Simulation summary

V2CoRhGe2 (space group No. 6) / DFT (r2SCAN) / mean atomic volume 15 Å³/atom
NaCeS2 (space group R-3m) / DFT (r2SCAN) / ⟨V_Bader⟩(Na) 9.7 Å^3 / ⟨V_Bader⟩(Ce) 20.4 Å^3 / ⟨V_Bader⟩(S) 34.8 Å^3
Ta2NiTe6 (space group No. 12) / r2SCAN+rVV10 / mean atomic volume 27 Å³/atom
Al2SbAs (space group I-42d) / r2SCAN+rVV10 / Al-site Vzz -0.23 ×10²¹ V/m² / electric field gradient asymmetry η at the aluminum nucleus 0.32 / unsigned quadrupole coupling constant (QCC) of Al 0.798 MHz / highest nuclear quadrupole resonance frequency of aluminum 0.235 MHz / Sb-site Vzz -1.16 ×10²¹ V/m² / electric field gradient asymmetry η at the antimony nucleus 0.00
C15H10Cl2O (space group No. 2) / r2SCAN+rVV10 / formation energy per atom -0.1 eV atom⁻¹
ZrTi2 (space group No. 63) / DFT (r2SCAN) / density of states at the Fermi level 0.85 per eV per atom
CaNpO2Br (space group No. 11) / hybrid DFT (HSE06) / calculated Eg (direct) 1.68 eV
titanium diantimonide (space group No. 12) / DFT (r2SCAN) / Ti-site Vzz -2.12 ×10²¹ V/m² / electric field gradient asymmetry η at the titanium nucleus 0.15 / unsigned quadrupole coupling constant (QCC) of Ti 12.7 MHz / highest nuclear quadrupole resonance frequency of titanium 2.71 MHz